formula & symmetry & system & functional & remark & result \\
\hline
BaAg$_{2}$Al$_{2}$ & I4/mmm & - & MACE-MPA-0 (machine-learned potential) & - & elastic constant C44 26.35 GPa; Poisson's ratio (Hill average) 0.298; longitudinal speed of sound in a polycrystal 3.323 km/s; transverse speed of sound in a polycrystal 1.782 km/s; elastic Debye temperature 204.9 K \\
Y$_{2}$Ni$_{6}$Al$_{3}$Tl & C2/m & - & PBEsol & - & density of states within about 0.4 eV of the Fermi level 0.759 states/eV per atom; energy of mixing from YNi3Al2 and YNi3Tl2 in the Cmmm structure -0.026 meV/atom \\
Li$_{2}$Mg$_{2}$BiAs & P$\bar{4}$m2 & - & PBEsol & - & elastic constant C13 23.53 GPa; elastic constant C33 76.22 GPa; elastic constant C44 30.48 GPa; Poisson's ratio (Hill average) 0.213 \\
RbMgIrCl$_{6}$ & P312 & - & HSE06 & - & calculated widest gap near the Fermi level 3.822 eV; calculated gap between filled and empty levels 3.822 eV \\
BiIn$_{2}$Sb$_{3}$Te$_{9}$ & P1 & neutral interstitial fluorine atom, relative to the pure elements, supercell of 30 atoms & SG4 & doubtful: it includes the strain energy of another functional's geometry & defect formation energy -2.29 eV \\
SrZnOTe & P63mc & (11-20) surface, 10.4 Å film & r²SCAN+D4 & - & ionization potential 4.79 eV \\
Co$_{2}$Pd$_{5}$Ni$_{4}$ & P2/m & zinc-on-cobalt substitution, on 1 of 6 sublattice sites & PBEsol & - & density of states within about 0.4 eV of the Fermi level 1.274 states/eV per atom; spin polarisation near the Fermi level -49.47 %; net spin moment of the cell 20.36 μB; largest spin moment on one atom 1.900 μB \\
La$_{3}$Ga$_{4}$ & Immm & - & r²SCAN+SOC & - & volume 26.3 Å³ per atom \\
La$_{3}$ZnN(11$\bar{2}$0) & R$\bar{3}$c & 3.5 Å thick & SevenNet-l3i5 (machine-learned potential) & - & surface energy 0.63 J/m² \\
titanium(II) chloride & R3m & two-dimensional (2D) nanosheet, 4 layers thick & r²SCAN+rVV10 & - & cleavage energy 0.29 J/m² \\
RbCaSb(100) & P4/nmm & 10.7 Å thick & vdW-DF3-opt2 & doubtful: it includes the strain energy of another functional's geometry & surface energy 0.49 J/m² \\
HfNb$_{2}$N & P4/nmm & - & PBEsol & - & lowest optical phonon at the zone centre (negative if imaginary) 71.15 cm⁻¹ \\